Calculated properties

According to DFT-HSE06, Ti2CoNi2Si4 [P3m1] (remark: doubtful: it includes the strain energy of another functional's geometry) has an E_form of -0.58 eV per atom.

At the DFT-PBEsol level, a neutral V_Ga center (next to 6 Hf and 8 Pd) in HfPd₃Ga₂ [No. 164] (36-atom cell, from the pure elements) shows a formation enthalpy of 2.14 eV.

According to DFT-HSE06, La₃BiO [No. 166] has an electronic DOS in a window of about ±0.4 eV centered on the Fermi energy of 0.877 states/eV per atom.

At the PET-MAD-S 1.6 (machine-learned potential) level, BeTlBr3 [C2/m] shows an E_form of -1.24 eV per atom.

According to r2SCAN+SOC, a Pb_Ag center (next to 5 Ag and 7 Au) in Au₇Ag₅ [No. 12] (1 in 15) (remark: doubtful: it includes the strain energy of another functional's geometry) has a ΔE_sub of 0.73 eV.

According to DFT-HSE06, a neutral V_Pt center (next to 1 Nb and 11 Pt) in NbPt₈ [No. 139] (27-atom cell) has an electronic DOS in a window of about ±0.4 eV centered on the Fermi energy of 0.605 states/eV per atom.

At the DFT-PBEsol level, In₄AlPSb₄(100) [No. 44] (6.7 Å film) shows an E_vac − E_CBM of 4.56 eV.

At the DFT-PBEsol level, MgPd₆Ga₈(0001) [No. 148] (10.3 Å film) shows a specific surface energy of 1.24 J m-2.

According to HSE06+D3, a 2D sheet of TaMoReSe₆ [No. 8] (3 layers) (remark: doubtful) has an E_vac − E_VBM of 5.33 eV.

According to DFT-PBEsol, a neutral Oᵢ center in Cd₆SnO₈ [No. 225] (30-atom cell) (remark: doubtful) has a total magnetic moment per cell of 0.111 μ_B and a maximum atom-resolved spin moment of 0.033 μ_B.

At the rev-vdW-DF2 level, a Te_Sb center in Ga₄N₂AsSb [No. 115] (1 in 4) (remark: doubtful) shows an electronic DOS in a window of about ±0.4 eV centered on the Fermi energy of 0.192 states/eV per atom.

According to HSE12s, Ni₂ZrGe₂(100) [No. 139] (5.7 Å film) has a calculated band gap Eg of 0.00 eV.

According to DFT-HSE06, IrPdSi₂(010) [No. 26] (18.2 Å film) has a calculated band gap Eg of 0.00 eV.

According to SOGGA, the (100) surface of Ti2Nb5Mo [I4/mmm] (11.4 Å film) has an E_vac − EF of 4.57 eV.

According to DFT-r2SCAN, Zn₂SiGeAs₄ [No. 40] has an E_form of -0.22 eV per atom.

According to DFT (LDA), Sc₃CoCu₂(010) [No. 65] (20.2 Å film) (remark: doubtful: it includes the strain energy of another functional's geometry) has a specific surface energy of 1.44 J m-2.

According to DFT-HSE06, a neutral Ta-on-Sn antisite in Ta6CoSn2 [P31m] (27-atom cell) has an electronic DOS in a window of about ±0.4 eV centered on the Fermi energy of 0.487 states/eV per atom.

At the DFT-HSE06 level, CdZn₃Te₄(010) [No. 8] (10.9 Å film) shows a ⟨dNN⟩ of 2.646 angstrom, a film thickness measured between the outermost atomic centers of 9.459 angstrom and a shortest nearest-neighbor distance of 2.588 angstrom.

According to DFT-PBEsol, Sn substituting for Ge in Y4Ge2N [I4/mmm] (1 in 10) has an electronic DOS in a window of about ±0.4 eV centered on the Fermi energy of 0.607 states/eV per atom.

According to N12, the (10-10) surface of Pt3Cu [R-3m] (5.5 Å film) has an E_vac − EF of 5.07 eV.

According to DFT-PBEsol, a Ge_P center in FePO₄ [No. 5] (1 in 4) has a cell parameter a of 7.423 angstrom, a b lattice parameter of 7.476 angstrom, a c-axis lattice parameter of 5.264 angstrom, a ⟨dNN⟩ (dopant site, 4-fold coordination) of 1.757 angstrom and a change in cell volume per atom of 0.325 %.

At the optPBE-vdW level, the (100) surface of InGa2As2Sb [I-4m2] (8.4 Å film) shows an E_vac − E_CBM of 4.23 eV.

According to DFT-HSE06, Sn substituting for Ge in HfGe2SiO8 [C2/m] (1 in 4) (remark: doubtful: it includes the strain energy of another functional's geometry) has a ΔE_sub of 0.39 eV.

At the DFT-r2SCAN level, a neutral Pb-on-Pd antisite in TiPdPb [F-43m] (24-atom cell) shows an average displacement of first-nearest-neighbor atoms away from the defect site of 0.213 angstrom and a maximum displacement of a host atom from its unrelaxed position of 0.227 angstrom.

According to vdW-DF3-opt2, LiScIrSb(110) [No. 216] (11.3 Å film) (remark: doubtful: it includes the strain energy of another functional's geometry) has a specific surface energy of 1.25 J m-2.

According to DFT-HSE06, a C_Ge center in GeSi₄ [No. 119] (1 in 10) has a calculated largest eigenvalue gap in the neighborhood of the Fermi level of 1.022 eV and a calculated energy separation between the highest filled and lowest empty states of 1.022 eV. As measured, Si0.8Ge0.2 (alloy, amorphous) has an optical gap of 1.62 eV (film, hydrogenated (a-Si1-xGex:H), glow discharge).

According to MACE-MPA-0 (machine-learned potential), the (100) surface of Sr3BiS4 [I4/mmm] (12.0 Å film) has a specific surface energy of 0.26 J m-2.

According to PET-MAD-S 1.6 (machine-learned potential), CaCu₄Zn₄ [No. 87] has an average volume per atom of 16.1 Å^3/atom.

At the DFT-PBEsol level, V₄AuC₂S(11-20) [No. 187] (4.5 Å film) shows an E_vac − EF of 4.42 eV.

According to vdW-DF2, Y₆LuGaO [No. 216] (remark: doubtful: it includes the strain energy of another functional's geometry) has a mixing energy relative to Y₆Ga₂O and Y₆Lu₂O in the Fm-3m structure of 23.71 meV per atom.

According to DFT (LDA), a 2D sheet of Ga₃TeSeS [No. 8] (1 layer) (remark: doubtful) has an E_vac − E_CBM of 3.86 eV.

At the DFT-PBEsol level, a Te_As center (site 2 of 4) in Al₅As₄Sb [No. 8] (1 in 20) shows a calculated largest eigenvalue gap in the neighborhood of the Fermi level of 0.986 eV and a calculated energy separation between the highest filled and lowest empty states of 0.000 eV.